Crystal; Symmetry; Case; Method; Remark; Energy of substitution [eV]
L10 AuCu; P4/mmm; Li substituting for Cu, 1 in 16; r²SCAN+SOC; doubtful: it includes the strain energy of another functional's geometry; -1.01
Hf₅Ti₂C₇; C2/m; Si on the C site (site 2 of 4), sublattice concentration 1/21; SG4; doubtful: it includes the strain energy of another functional's geometry; 3.08
CrAu₁₂In₃; P4/mmm; Ag on the In site (site 1 of 2), sublattice concentration 1/6; r²SCAN+rVV10; doubtful: it includes the strain energy of another functional's geometry; 0.15
CaHBr₂; P1̄; Cl on the Br site (site 2 of 2), sublattice concentration 1/16; BEEF-vdW; doubtful: it includes the strain energy of another functional's geometry; -0.40
YRu₂Ga₂B; P4/mmm; Pt on the Ru site, sublattice concentration 1/8; PET-OMat-S (machine-learned potential); -; 0.04
EuFe₄P₁₂; Im3̄; Cr on the Fe site, sublattice concentration 1/8; GGA-PBEsol; -; 1.44
Ca₂PtPd₃Ga₄; C222; Zn on the Ga site (site 2 of 3), sublattice concentration 1/12; GGA-PBEsol; -; 0.34
AgInHfS4; Imma; Ge substituting for In, 1 in 4; rev-vdW-DF2; -; 1.02
HfTaSnSe6; P3m1; Nb substituting for Ta, 1 in 4; r²SCAN+D3(BJ); -; -0.19
HfNAt; -; P substituting for N in a sheet, 1 in 8; GGA-PBEsol; -; 3.06
Mo₂Ga₂C; P6₃/mmc; Ni on the Ga site, sublattice concentration 1/16; PET-OMat-S (machine-learned potential); -; 1.13
Sr2PdCu3Sn4; C222; Ca substituting for Sr, 1 in 6; PET-OMAD-S (machine-learned potential); -; 0.18